At the r2SCAN level, hexagonal Ta-V-Cu compound Ta2V3Cu (#194) shows a mean net atomic charge of Ta from Bader analysis of 0.40 e, a mean net atomic charge of V from Bader analysis of 0.12 e and a mean net atomic charge of Cu from Bader analysis of -1.15 e.

According to r2SCAN, trigonal Y-Ni-Pt-Ga compound Y2NiPt3Ga2 (#156) has a mean net atomic charge of Y from Bader analysis of 1.80 e, a mean net atomic charge of Ni from Bader analysis of -0.44 e, a mean net atomic charge of Pt from Bader analysis of -1.33 e and a mean net atomic charge of Ga from Bader analysis of 0.42 e.

At the r2SCAN+U level, monoclinic TlMnF4·H2O (#15) shows a mean net atomic charge of Tl from Bader analysis of 0.91 e, a mean net atomic charge of Mn from Bader analysis of 2.03 e, a mean net atomic charge of O from Bader analysis of -1.24 e, a mean net atomic charge of H from Bader analysis of 0.64 e and a mean net atomic charge of F from Bader analysis of -0.74 e.

At the r2SCAN level, antiperovskite Co3PdN shows a mean net atomic charge of Co from Bader analysis of 0.65 e, a mean net atomic charge of Pd from Bader analysis of -0.54 e and a mean net atomic charge of N from Bader analysis of -1.42 e.